DFT results

We ran r²SCAN on YCoBN (P4/nmm, #129) and found that its net spin moment is 0.0 μB/atom.
We ran HSE06 on Cd$_{5}$OS$_{4}$ (I$\bar{4}$, #82) and found that its net spin moment is 0.0 μB/atom.
When N$_{6}$SO$_{2}$ (C2/c, #15) is calculated with r2SCAN+rVV10, the net spin moment is 0.0 μB/atom.
When Zr$_{3}$AsTe$_{3}$ (P6$_{3}$/m, #176) is calculated with PBEsol, the net spin moment is 0.0 μB/atom.
We ran r2SCAN+rVV10 on Ruddlesden–Popper Ba$_{3}$Zr$_{2}$O$_{7}$ and found that its net spin moment is 0.0 μB/atom.
We ran r²SCAN on Ag$_{2}$HgSiSe$_{4}$ (Pmn2$_{1}$, #31) and found that its net spin moment is 0.0 μB/atom.
We ran r2SCAN+D4 on AlGeSe$_{3}$ (R$\bar{3}$, #148) and found that its net spin moment is 0.0 μB/atom.
We ran r²SCAN on Ti$_{3}$NiC (Cmcm, #63) and found that its net spin moment is 0.0 μB/atom.
When Ti7Nb(CO3)16 (P-1) is calculated with r²SCAN (remark: the magnetic order is undecided), the net spin moment is 0.0 μB/atom.
When spinel CdIn$_{2}$Se$_{4}$ is calculated with r²SCAN, the net spin moment is 0.0 μB/atom.
When NaLaS$_{2}$ (I4$_{1}$/amd, #141) is calculated with r2SCAN+rVV10, the net spin moment is 0.0 μB/atom.
When La$_{2}$Pd$_{6}$P$_{3}$ (P$\bar{6}$2m, #189) is calculated with r²SCAN, the net spin moment is 0.0 μB/atom.
We ran r2SCAN+rVV10 on ScSbS$_{3}$ (R3m, #160) and found that its net spin moment is 0.0 μB/atom.
We ran r²SCAN on SrCu$_{4}$Si (Cmmm, #65) and found that its net spin moment is 0.0 μB/atom.
We ran r²SCAN on CaAg$_{2}$Al$_{3}$ (P6/mmm, #191) and found that its net spin moment is 0.0 μB/atom.
We ran r²SCAN on Sr$_{2}$RhCu (Amm2, #38) and found that its net spin moment is 0.0 μB/atom.